When a (001)-oriented Cu4 Ni5 surface (space group I4/mmm) (film thickness 7.0 Å) is calculated with PBEsol, the γ_surf is 2.31 J/m2. When HfTe2Se (space group Pm) is calculated with HSE06+D3(BJ), the atomic volume is 25.7 Å³/atom. When Ba5 Ca2 Sr3 Zn2 (space group Imm2) is calculated with r2SCAN+SOC, the atomic volume is 48.3 Å³/atom. When a two-dimensional crystal of Bi3 S4 Sb3 Te5 (space group P1) (1-layer slab) is calculated with rVV10, the harmonic mean of the directional hole effective masses is 0.359 m0.